According to r2SCAN+rVV10, the Hg2 In2 S1 (11-26) surface [R-3m, no. 166] has an E_vac − EF of 4.04 eV.
At the RPBE level, the B6 Ni20 Sn3 (100) surface [Fm-3m, no. 225] (treated as non-magnetic) shows an E_vac − EF of 4.49 eV.
At the DFT-r2SCAN level, the Pr1 Pt1 Si1 (110) surface [I4_1md, no. 109] shows an E_vac − EF of 3.66 eV.
According to DFT-r2SCAN, the Al3 Cu1 Er3 Si2 (10-10) surface [P-62m, no. 189] has an E_vac − EF of 3.00 eV.
At the DFT-PBEsol level, the Co2 La2 Mg1 (010) surface [Cmmm, no. 65] shows an E_vac − EF of 3.26 eV.
At the DFT-r2SCAN level, the Ca1 La1 Pd4 Si4 (102) surface [P4/mmm, no. 123] shows an E_vac − EF of 3.53 eV.
According to r2SCAN+rVV10, the In1 Ir1 O4 (11-1) surface [P2/c, no. 13] has an E_vac − EF of 5.77 eV.
At the DFT-r2SCAN level, the As1 Rh1 Ti1 (112) surface [Pnma, no. 62] shows an E_vac − EF of 4.44 eV.
According to DFT-r2SCAN, the B6 Nb1 Sc2 (21-31) surface [P6/mmm, no. 191] has an E_vac − EF of 3.65 eV.
At the DFT-r2SCAN level, the Sb1 Se1 Th1 (111) surface [P4/nmm, no. 129] shows an E_vac − EF of 3.24 eV.
At the r2SCAN+rVV10 level, the Ce1 Cu1 Rb1 Te4 (113) surface [P4/nmm, no. 129] shows an E_vac − EF of 4.25 eV.
At the DFT-r2SCAN level, the Fe1 Ir2 U1 (111) surface [P4/mmm, no. 123] shows an E_vac − EF of 3.84 eV.
According to DFT-r2SCAN, the Hf1 Pt1 Si1 (112) surface [Pnma, no. 62] has an E_vac − EF of 4.45 eV.
According to DFT-r2SCAN, the Co1 Ni1 Sb2 (01-12) surface [P-3m1, no. 164] has an E_vac − EF of 4.75 eV.
At the DFT-r2SCAN level, the Al2 Ir1 (100) surface [Pnma, no. 62] shows an E_vac − EF of 4.35 eV.
At the DFT-r2SCAN level, the (110) surface of ZnRuO4 [Cmmm] shows an E_vac − EF of 6.25 eV.